Calculations on the (010) surface of Al2AsSb (R-3m) (5.7 Å film) with r2SCAN yield a surface energy σ of 0.82 J/m2.
Calculations on the (110) surface of CsAu2P (Cmcm) (8.7 Å film) with MACE-MPA-0 (machine-learned potential) yield a surface energy σ of 0.42 J/m2.